r2SCANh predicts that Ag16ScAl15Se8S24 (space group #1) has a calculated band gap Eg of 2.98 eV. r2SCAN gives In6TeO12 (space group #148) a STH level depth of 1.18 eV, a STH binding energy of 0.43 eV and a depth of the self-trapped hole level on O of 1.18 eV. r2SCAN gives Mg2IrGe2(20-1) (space group #12) a vacuum work function of 3.59 eV. r2SCAN predicts that SrCaAl4O8 (space group #4) has a bulk modulus of 81 GPa. r2SCAN+rVV10 predicts that interstitial F in BiIn4Te3 (space group I4/mmm) has a binding energy of a single interstitial F atom of 2.29 eV, an effective volume of one added fluorine atom of 17.5 Å^3 and a F-induced change in net cell magnetic moment (one atom added) of 0.00 μB. HSE06 gives Sm2MnRhO6 (space group #2) a crystallographic density Dx of 7.90 g/cm³ and a signed distance to the hull of all other phases (positive above) of 13 meV atom⁻¹. r2SCAN predicts that Co3Ir5 (space group C2/c) has a formation energy from the elements of 0.04 eV per atom. r2SCAN gives Ni4ZnGa3 (space group #146) a modulus of rigidity (G) of 44 GPa and a modulus of elasticity of 121 GPa. r2SCAN+rVV10 predicts that K2SrAu4 (space group R-3m) has a calculated band gap Eg of 0.00 eV. r2SCAN+rVV10 predicts that LaScIr(103) (space group #129) has a specific surface energy of 1.31 J/m^2. r2SCAN gives HfTi2C (space group #65) a modulus of rigidity (G) of 76 GPa and a modulus of elasticity of 194 GPa. r2SCAN, against HSE06's band edges predicts that the point defect C_i in SnGe2O6 (space group #15) has a donor ionization energy of 1.35 eV and an ionization energy of the deepest defect level, measured from the nearer band edge of 1.81 eV. r2SCAN+rVV10 predicts that PbHfS3 (space group #62) has a bulk modulus of 39 GPa. r2SCAN gives Nb5Ni4P4 (space group #87) a total magnetic moment per atom of 0.00 μB/atom. r2SCAN+rVV10 gives Cu2GaAlO4 (space group #164) an elongation of the Wulff polyhedron of 1.84, a degree of flatness of the equilibrium particle shape of 1, a percentage of total facet area from the dominant form in the equilibrium morphology of 70 %, an average surface energy γ_avg of the Wulff particle of 1.44 J/m^2, an E_form (5 nm NP) of -1.803 eV per atom and a sphericity of the Wulff shape of 0.87. r2SCAN predicts that Cs4ZrTe4 (space group C2/c) has a formation energy from the elements of -1.31 eV per atom.